- tetragonal HfO₄Sn (No. 88): r2SCAN (remark: has imaginary modes) lowest phonon frequency ω_min (imaginary shown as negative) -64 cm-1, high-frequency edge of the phonon DOS 761 cm-1
- tetragonal NbTe₄ (niobium tetratelluride) (No. 124): r2SCAN+rVV10 (remark: has imaginary modes) lowest phonon frequency ω_min (imaginary shown as negative) -71 cm-1, high-frequency edge of the phonon DOS 229 cm-1
- Tb5Ge3C (P63/mcm): r2SCAN (remark: has imaginary modes) lowest phonon frequency ω_min (imaginary shown as negative) -25 cm-1, high-frequency edge of the phonon DOS 563 cm-1
- orthorhombic Br₃CdH₄N (No. 62): r2SCAN+rVV10 (remark: has imaginary modes) lowest phonon frequency ω_min (imaginary shown as negative) -160 cm-1, high-frequency edge of the phonon DOS 3443 cm-1, maximum longitudinal phonon frequency at the Gamma point 3443 cm-1
- orthorhombic CsMgPO₄ (cesium magnesium phosphate) (No. 62): r2SCAN (remark: has imaginary modes) lowest phonon frequency ω_min (imaginary shown as negative) -45 cm-1, high-frequency edge of the phonon DOS 1183 cm-1, maximum longitudinal phonon frequency at the Gamma point 1183 cm-1
- tetragonal CrOPSi (No. 129): r2SCAN (remark: has imaginary modes) lowest phonon frequency ω_min (imaginary shown as negative) -51 cm-1, high-frequency edge of the phonon DOS 576 cm-1
- tetragonal O₆PdSr₂Ti (No. 87): r2SCAN (remark: has imaginary modes) lowest phonon frequency ω_min (imaginary shown as negative) -25 cm-1, high-frequency edge of the phonon DOS 814 cm-1
- monoclinic O₄PSn₂ (No. 5): r2SCAN+rVV10 (remark: has imaginary modes) lowest phonon frequency ω_min (imaginary shown as negative) -56 cm-1
- cubic Ca₆OSi₂ (No. 225): r2SCAN (remark: has imaginary modes) lowest phonon frequency ω_min (imaginary shown as negative) -68 cm-1, high-frequency edge of the phonon DOS 387 cm-1, maximum longitudinal phonon frequency at the Gamma point 386 cm-1
- Ba3CoO5 (I4/mcm): r2SCAN+U (remark: has imaginary modes) lowest phonon frequency ω_min (imaginary shown as negative) -68 cm-1, high-frequency edge of the phonon DOS 714 cm-1
- monoclinic CaCrFMgO₄ (No. 15): r2SCAN+U (remark: has imaginary modes) lowest phonon frequency ω_min (imaginary shown as negative) -18 cm-1, high-frequency edge of the phonon DOS 919 cm-1, maximum longitudinal phonon frequency at the Gamma point 918 cm-1
- orthorhombic BaCuLaS₂Se (No. 63): r2SCAN+rVV10 (remark: has imaginary modes) lowest phonon frequency ω_min (imaginary shown as negative) -30 cm-1, high-frequency edge of the phonon DOS 283 cm-1, maximum longitudinal phonon frequency at the Gamma point 283 cm-1
- trigonal Ba₃MnO₈Ti₂ (No. 164): r2SCAN+U (remark: has imaginary modes) lowest phonon frequency ω_min (imaginary shown as negative) -78 cm-1, high-frequency edge of the phonon DOS 894 cm-1, maximum longitudinal phonon frequency at the Gamma point 885 cm-1
- monoclinic Ba₂BiS₆Ta (No. 12): r2SCAN+rVV10 (remark: has imaginary modes) lowest phonon frequency ω_min (imaginary shown as negative) -66 cm-1, high-frequency edge of the phonon DOS 421 cm-1
- monoclinic In₅KS₈ (No. 12): r2SCAN (remark: has imaginary modes) lowest phonon frequency ω_min (imaginary shown as negative) -48 cm-1, high-frequency edge of the phonon DOS 368 cm-1, maximum longitudinal phonon frequency at the Gamma point 368 cm-1
- orthorhombic B₃Ca₄NaO₉ (No. 40): r2SCAN (remark: has imaginary modes) lowest phonon frequency ω_min (imaginary shown as negative) -42 cm-1, high-frequency edge of the phonon DOS 1378 cm-1, maximum longitudinal phonon frequency at the Gamma point 1378 cm-1